Simulation summary

RPBE predicts that the (0001) surface of rhombohedral Sc₃Fe₇B₂ (#166) (remark: on (0001), next to Fe and Sc) has a barrier to splitting adsorbed N2 in RPBE of 0.67 eV.